Simulation summary

With DFT (PBEsol), we obtain for Sc8O5N (P4/mmm) a volumetric mass density of 4.29 g cm⁻³, a decomposition energy ΔEd (compound minus competing phases) of 32 meV/atom and a D(EF) of 0.61 per eV per atom. With hybrid DFT (HSE06), we obtain for K2Ba3Ta2W2O15 (P-3m1) (temperature: 300) a c-axis κl at T = 300 K obtained by solving the BTE at the HSE06 level of 0.74 W m-1 K-1. Calculations on ZnGe4P2 (I41/amd) with r2SCAN+rVV10 yield a net spin moment of 0.00 Bohr magnetons per atom. Calculations on LiCr(SeO3)2 (P3) with r2SCAN+U yield a V/N of 12.7 Å³/atom. Calculations on the (110) surface of yttrium rhenium aluminum carbide YRe2AlC (Cmcm) with DFT (r2SCAN) yield a workfunction of 3.53 eV. With DFT (r2SCAN), we obtain for La3Ru8B6 (Fmmm) a G of 74 GPa and an E-modulus of 197 GPa. With DFT (r2SCAN), we obtain for Lu4Sc9Si2S11(120) surface (P-1) a surface energy σ of 0.71 J m⁻². Calculations on the scandium rhenium germanide Sc3Re2Ge3 (P63/mcm) with DFT (r2SCAN) yield a net spin moment of 0.00 Bohr magnetons per atom.